formula & symmetry & system & method & theoretical smallest direct gap [eV] & energy relative to the unstrained cell [meV/atom] & uniaxial stress, positive in tension [GPa] \\
\hline
Ag$_{2}$HgSnS$_{3}$Se & Cm & -1% uniaxial strain along [010] & HSE06 hybrid DFT & 0.867 & 0.437 & -0.494 \\